First-principles data

r2SCAN+rVV10 predicts that Ba2Pd3AuBi4 (P-4m2) has a ⟨q_Bader⟩(Ba) of 1.30 e, a ⟨q_Bader⟩(Pd) of -0.63 e, a ⟨q_Bader⟩(Au) of -0.69 e and a ⟨q_Bader⟩(Bi) of 0.00 e.
r2SCAN+U gives Ba2CoB6O12 (R-3) a single-crystal elastic constant C11 of 182 GPa, a single-crystal elastic constant C12 of 48.9 GPa, a single-crystal elastic constant C13 of 36.6 GPa, a single-crystal elastic constant C33 of 78.6 GPa, a single-crystal elastic constant C44 of 15.2 GPa and a single-crystal elastic constant C14 of -8.4 GPa.